DFT results

formula	space group	system	method	result
Al2GaBAs4	#8	+2.4% [100] uniaxial strain	PBEsol	calculated smallest direct gap 0.197 eV
niobium manganese carbide NbMnC	#30	+3.6% [001] uniaxial strain	PBE	density of states within about 0.4 eV of the Fermi level 0.629 states/eV per atom; spin polarisation near the Fermi level 16.79 %; largest spin moment on one atom 1.888 μB